Computed values

r²SCAN run on manganese sulfide (MnS) (Cmc21) finished: max. atomic spin moment ms = 4.079 μ_B [experiment: MnS (α, Fm-3m): ordered moment = 5 μB (for Mn, low temperature, neutron diffraction)]
RPBE run on ordered Ge0.875Si0.125 (P3m1), F_i⁰, 32-atom cell, Si-rich finished: E_form = -1.75 eV
PBE+D3(BJ) run on W3S5Se (Cm), freestanding sheet, 2 layers (remark: doubtful) finished: CBM depth below vacuum = 3.58 eV
HSE06@PBE run on Zn3SeTe2 (Imm2) finished: computed VBM–CBM gap = 1.99 eV
rev-vdW-DF2 run on MnSnCl6 (R3), freestanding sheet, 1 layer finished: computed VBM–CBM gap = 1.16 eV
GGA-PBEsol run on CuAlTi2O6 (R3), neutral Al vacancy, 40-atom cell finished: mean radial shift ⟨Δr⟩ of the defect's first neighbours (negative if inward) = 0.192 Å, largest displacement magnitude among host-lattice atoms = 0.242 Å
r²SCAN run on ordered In0.25Ga0.25Al0.5N (P-42m), V_In⁰, 32-atom cell, from the pure elements finished: E_form = 5.77 eV
GGA-PBE run on SrPbF4(11-20) slab (R-3m), 4.2 Å film finished: mean nearest-neighbor separation = 2.347 Å, geometric slab thickness excluding atomic radii = 2.274 Å, minimum interatomic distance = 2.297 Å
HSE06@PBE run on ordered Ba0.5Sr0.5O2 (Pmn21) finished: computed minimum vertical band gap = 4.739 eV
SevenNet-0 (machine-learned potential) run on sinoite (disilicon dinitride oxide) finished: bulk modulus B = 138 GPa
PET-OMAD-S+D3(BJ) (machine-learned potential) run on Y2GeI2 (R-3m), neutral I interstitial, 35-atom cell, from the pure elements finished: E_form = 1.30 eV
GGA-PBE run on InBP2 (R3m) finished: density of states within about 0.4 eV of the Fermi energy = 0.102 states/eV per atom
GGA-PBE run on PbSnO2 (Imma) finished: mean atomic volume = 20.8 A^3/atom
GGA-PBE run on CuGaSSe (P3m1) finished: mean atomic volume = 21.4 A^3/atom
GGA-PBEsol run on Nb2P2SeS (C2) finished: mass per unit volume = 6.051 g/cm3, mean nearest-neighbor separation = 2.482 Å, mean separation ⟨d⟩ between selenium and its 4 closest neighbors = 2.645 Å, mean separation ⟨d⟩ between sulfur and its 4 closest neighbors = 2.638 Å
r²SCAN run on ordered Hf0.5Zr0.5(11-20) slab (P-6m2), 4.8 Å film finished: specific surface energy = 1.86 J m-2
GGA-PBEsol run on ordered Sc0.5Al0.5N(11-20) slab (R-3m), 4.5 Å film finished: mean nearest-neighbor separation = 2.014 Å, geometric slab thickness excluding atomic radii = 3.114 Å, minimum interatomic distance = 1.933 Å
MACE-MPA-0 (machine-learned potential) run on ordered Hf0.8Ti0.2N (R-3m), V_N⁰ (site 2 of 3), 30-atom cell, from the pure elements finished: E_form = 3.21 eV
PET-MAD-S 1.6 (machine-learned potential) run on SnSTe (F-43m) finished: mean atomic volume = 29.1 A^3/atom
GGA-PBEsol run on TiTaRu2(110) slab (P4/mmm), 4.3 Å film (remark: doubtful) finished: density of states within about 0.2 eV of the Fermi energy = 0.841 states/eV per atom
PBE+U run on yttrium orthovanadate (YVO4) (I41/amd), (100) surface plane, 7.1 Å film finished: ionisation energy = 7.29 eV
SevenNet-0 (machine-learned potential) run on ordered Hg0.5Zn0.5Se0.5Te0.5 (Pmm2), As_Te, 1 in 8 finished: substitution energy = 0.58 eV
GGA-PBE run on CoCu2Au3In6 (P2/m) finished: mass per unit volume = 9.607 g/cm3, mean nearest-neighbor separation = 2.732 Å, lattice parameter along the a axis = 5.474 Å, length of lattice vector b = 9.341 Å, unit-cell parameter c = 5.618 Å, lattice parameter β (conventional cell) = 118.1 deg
r²SCAN run on ordered HfS0.5SeTe0.5 (Pm), freestanding sheet, 3 layers (remark: doubtful) finished: density of states within about 0.2 eV of the Fermi energy = 0.051 states/eV per atom
GGA-PBEsol run on erlichmanite (osmium disulfide), (001) surface plane, 5.6 Å film finished: specific surface energy = 1.60 J m-2
vdW-DF-cx run on SnPtS2Se2 (P3m1), neutral Sn-on-Se antisite (next to 3 Pt), 24-atom cell, from the pure elements (remark: doubtful: it includes the strain energy of another functional's geometry) finished: E_form = 0.93 eV
LDA run on monoclinic zirconia(010) slab (P21/c), 10.5 Å film finished: CBM depth below vacuum = 1.86 eV [experiment: ZrO2 (phase not stated): electron affinity = 2.4 eV]
GGA-PBE run on wurtzite MgTe (P63mc), In substituting for Mg, 1 in 18 finished: lattice parameter along the a axis = 4.630 Å, unit-cell parameter c = 7.527 Å, average distance from the dopant site to its 4 nearest neighbors = 3.007 Å, lattice volume change on a per-atom basis = 1.330 %
RPBE run on Li2CdSiGe2 (R3m) finished: density of states within about 0.4 eV of the Fermi energy = 0.224 states/eV per atom
GGA-PBE run on wurtzite SiGe (P63mc) finished: computed VBM–CBM gap = 0.45 eV [experiment: Si0.5Ge0.5 (alloy, amorphous): optical gap = 1.45 eV (film, hydrogenated a-Si,Ge:H, about 50 at.% Ge, glow discharge, Tauc plot)]
Stillinger-Weber (force field) run on ordered Zn0.75Cd0.25S0.5Se0.5 (Fmm2) finished: bulk modulus B = 77 GPa
RPBE run on HfGa(11-20) slab (P-6m2), 9.4 Å film finished: computed VBM–CBM gap = 0.00 eV